Crystal, Case, Method, Remark, Result
oxygen interstitial (O_i) in the vicinity of the monolayer MoS₂/a-Al₂O₃ interface, "0.2 Å into the monolayer MoS2 from interface 1, bonded to 1 S at charge 0, bonded to 1 Al + 1 S at charge -2", HSE06+D3(BJ), one site in one model; one charge is only metastable; includes a wider rearrangement of the stack; not converged with the cell's size; this method missed its lab check, transition level above valence band of monolayer MoS2 (0/-1) 2.13 eV; transition level below conduction band of monolayer MoS2 (0/-1) -0.01 eV; transition level above valence band of amorphous Al2O3 (0/-1) 2.67 eV; transition level below conduction band of amorphous Al2O3 (0/-1) 2.77 eV; transition level above valence band of monolayer MoS2 (-1/-2) 2.23 eV; transition level below conduction band of monolayer MoS2 (-1/-2) -0.11 eV
interstitial H near the interface of amorphous SiO2 on monolayer MoS2, "0.4 Å into the monolayer MoS2 from interface 1, bonded to 1 O at charge +1, bonded to 1 S at charge -1", HSE06+D3(BJ), one site in one model; a metastable level; includes a wider rearrangement of the stack; its depth differs with its charge; this method missed its lab check, transition level above valence band of monolayer MoS2 (+1/0) 1.81 eV; transition level below conduction band of monolayer MoS2 (+1/0) 0.31 eV; transition level above valence band of amorphous SiO2 (+1/0) 4.51 eV; transition level below conduction band of amorphous SiO2 (+1/0) 2.96 eV
O vacancy with 2 N in place of 2 O beside it near the interface of amorphous HfO2 on monolayer MoS2, 1.1 Å into the amorphous HfO2 from interface 1, HSE06+D3(BJ), one site in one model; one charge is only metastable; involves a charge at which two N have bonded as N2 or its anion; the defect moves or rebonds away from this site; includes a wider rearrangement of the stack; this method missed its lab check, transition level above valence band of monolayer MoS2 (+3/+2) 2.43 eV; transition level above valence band of monolayer MoS2 (+2/+1) 2.42 eV